DFT results

LuNi2B2 in I4/mmm by r²SCAN => net moment 0.07 μB per atom
AgNaCl4 in P21/c, no. 14 by r²SCAN => electronic permittivity by r2SCAN 3.75
NbRhCa2O6 in P21/m, no. 11 by HSE06 => computed least direct gap 2.04 eV
SnIrMgLi in F-43m, no. 216 by r²SCAN => computed band gap 0.00 eV
CrOF3 in Cm, no. 8 by r2SCAN+U => largest atomic moment 1.46 μB, magnetisation 0.14 T, lead of parallel spins over the best other order 2 meV per magnetic atom
lanarkite-type MoPb2O5, compare: mixture by LDA against the same mixture => energy in LDA above the mixture of its competing phases 16 meV per atom
Ni3Ac4O9 in I4mm, no. 107 by r²SCAN => bulk modulus 140 GPa
Ba2CaWH6 in Fm-3m by r²SCAN => density 5.80 g/cm³, cohesive energy 3.10 eV/atom
FeMnLuO4 in P2/m, no. 10 by r²SCAN => net moment 0.00 μB per atom
CuTlCs2F6 in Cmmm, no. 65 by r2SCAN+rVV10 => energy of formation -2.45 eV per atom
Ag6RbSb3 in Cm, no. 8 by PBEsol => volume 26.4 Å³ per atom
CoCsCl4 in P-1, no. 2 by HSE06 => computed least direct gap 3.13 eV
NaNO3 in P-1, no. 2, start: r²SCAN by GW (G₀W₀@r2SCAN) => computed band gap 7.93 eV
CuCsTe in Cmcm, no. 63 by PBE => density 4.19 g/cm³, energy above competing phases 55 meV/atom, cohesive energy 2.76 eV/atom
TiScMnO4 in C2/c, no. 15 by r2SCAN+U => volume 12.0 Å³ per atom
Al2SrSe4 in Ama2, no. 40 by r2SCAN+rVV10 => net moment 0.00 μB per atom
LaScSe3 in Pnma by PBE => volume 26.1 Å³ per atom
ReTlCl6 in P42/mmc, no. 131 by r2SCAN+rVV10 => net moment 0.25 μB per atom
ZnMg4CaP4 in Pm, no. 6 by r2SCAN+rVV10 => density 2.76 g/cm³, energy above competing phases 26 meV/atom, cohesive energy 3.42 eV/atom
NaF in Cmmm, no. 65 by r²SCAN => computed least direct gap 6.75 eV [observed: NaF (Fm-3m): band gap = 11.5 eV]
KTb2NiO5 in Pnma by r2SCAN+U (remark: 4f moments left out; the magnetic order is undecided) => net moment 0.11 μB per atom
K4CO5 in P-1, no. 2 by PBEsol => density 2.30 g/cm³
PbSe in I4/m by r²SCAN => density 6.90 g/cm³, energy above competing phases 110 meV/atom, cohesive energy 3.24 eV/atom [observed: PbSe (Fm-3m): cohesive energy = 523 kJ/mol (heats of formation); PbSe (rock salt, Fm-3m): density = 8.26 g/cm³]
CrPdRbF6 in F-43m, no. 216 by r²SCAN => computed band gap 1.25 eV
paramontroseite VO2 by r2SCAN+U fit to orders, Monte Carlo => Curie temperature by the fit to orders 97 K
UMn2P2 in I4/mmm by PBE => volume 13.9 Å³ per atom
Sc2Mn3Fe in R-3m by r²SCAN => volume 16.5 Å³ per atom
Cs4MgCdSe4 in I222 by r2SCAN+rVV10 => density 4.40 g/cm³, energy above competing phases 0 meV/atom, cohesive energy 3.07 eV/atom
Tl4LiCl5 in P4/m, no. 83 by r²SCAN => density 6.05 g/cm³, energy above competing phases 32 meV/atom, cohesive energy 2.96 eV/atom
Al2Sr2O5 in Ima2, no. 46 by r²SCAN => shear modulus 64 GPa, Young's modulus 166 GPa
KSbF6 in P-31c, no. 163 by HSE06 => volume 21.8 Å³ per atom
SnBrF in Cmce, no. 64 by r2SCAN+rVV10 => energy of formation -1.65 eV per atom